Calculated properties

beta-palladium(II) chloride (space group R$\bar{3}$, no. 148)
functional: rev-vdW-DF2
remark: not checked against measurements; counts from a falsely ferromagnetic state of an element; has imaginary modes
harmonic formation enthalpy at 298 K relative to solid Pd and gaseous Cl$_2$ at 1 bar: -0.597 eV/atom

gaseous ZnCl(OMe), name: chloro(methoxo)zinc
functional: binary-encounter-Bethe (BEB) theory on Hartree-Fock orbitals with an ωB97M-V threshold
remark: not checked against measurements
total cross section for ionization by electron impact at 100 eV: 9.89 Å²
total cross section for ionization by electron impact at 200 eV: 8.30 Å²
total cross section for ionization by electron impact at 500 eV: 5.23 Å²
total cross section for ionization by electron impact at 1000 eV: 3.30 Å²

a-SiO$_2$ substrate with 4.1 OH per nm² after the Ru(PhEt)(Et-chd) precursor has reacted with a surface O-H group to give bound O-Ru(PhEt)(Et-chd·H), reaction Ru(PhEt)(Et-chd·H)* + H2 → RuH(PhEt)(Et-chd·H)* + H* (with that H on an atom that held the fragment), cell footprint 1.45 nm², gas pressure set to 10 Pa
functional: transition-state theory on r²SCAN+rVV10
remark: not checked against measurements; a by-product's leaving isn't counted; a lower path may exist; a product has no bond to the surface, and might desorb; one patch of a glass that a learned potential made; other bonds change too; the precursor's own reaction is doubtful; the product can fall back, so it assumes a further step that takes 1 s; the saddle may be that of another motion; the slab has a lower form; with estimated vibrations
log10 of the net rate per site in s⁻¹ at 150 °C, ignoring competing reactions: -5.8
log10 of the net rate per site in s⁻¹ at 250 °C, ignoring competing reactions: -6.5
log10 of the net rate per site in s⁻¹ at 350 °C, ignoring competing reactions: -7.1
log10 of the net rate per site in s⁻¹ at 450 °C, ignoring competing reactions: -7.5

m-hafnium oxide, C interstitial defect (C$_{\mathrm{i}}$), lowest-energy configuration for each charge state
functional: DFT-HSE06
remark: not checked against measurements
E$_f$(strained) − E$_f$(unstrained) for q = +2 at E$_F$ = E$_{VBM}$, hydrostatic ΔV/V$_0$ = -1.5%: 95 meV
E$_f$(strained) − E$_f$(unstrained) for q = +2 at E$_F$ = E$_{VBM}$, hydrostatic ΔV/V$_0$ = +1.5%: -125 meV
formation enthalpy change of the defect in charge state +2 with -2% equibiaxial strain in the (001) plane, Fermi energy at the valence-band edge: 199 meV
formation enthalpy change of the defect in charge state +2 with +2% equibiaxial strain in the (001) plane, Fermi energy at the valence-band edge: -274 meV
change in defect formation energy at -1% strain under uniaxial stress along [100], charge state +2, Fermi level at the VBM: -7 meV
change in defect formation energy at +1% strain under uniaxial stress along [100], charge state +2, Fermi level at the VBM: -1 meV

amorphous Ga$_2$O$_3$ (a-Ga$_2$O$_3$), O atom (bonded to 3 Ga at 1.87 to 1.95 Å) (the highest in coupling of 3 such), pristine, quenched model 1
functional: HSE06 on r²SCAN geometries
remark: such values missed their lab check; a learned potential made the glass
¹⁷O quadrupole coupling constant (C_Q): 6.74 MHz

gas-phase dissociative ionization e⁻ + SeMe(SMe) → Se(SMe) + CH3⁺ + 2 e⁻
functional: ωB97M-V//ωB97X-D3(BJ)
remark: not checked against measurements
thermodynamic threshold energy at 0 K: 12.04 eV

amorphous InGaZnO$_4$ (a-InGaZnO$_4$), Ga atom (neighbours O at 1.83, 1.86, 1.87 and 2.16 Å; nearest metal Zn at 2.70 Å; 1.83 Å from the defect) at an O vacancy (charge +1; the missing O was bonded to 1 Ga and 2 Zn; nearest metals Zn at 1.8 Å, Ga at 1.8 Å, Zn at 2.3 Å, Zn at 2.6 Å and Zn at 3.2 Å)
functional: LAK on r²SCAN geometries
remark: a learned potential made the glass; it may ionize in a larger cell; this form is never the stable one in HSE06
local s spin magnetization inside the PAW sphere: 0.038 electrons
n$_p$↑ − n$_p$↓ within the atomic PAW sphere: 0.047 electrons
d contribution to the atomic spin moment inside the PAW sphere: 0.011 electrons

(2×2)-O/Ru(0001) (0.25 ML, hcp hollow), C atom (bonded to H and 2 C; one of 3 alike) of intact adsorbed MgCp2, adsorbed at a surface density of 0.99 × 10¹⁴ per cm²
functional: RPBE ΔSCF on r²SCAN+rVV10 geometries
remark: its lab check passed, but had no case like this; partly dissociated, with a bond stretched by over 18%
E$_B$(C 1s) (E$_F$ = 0, calibrated to one experimental line): 283.71 eV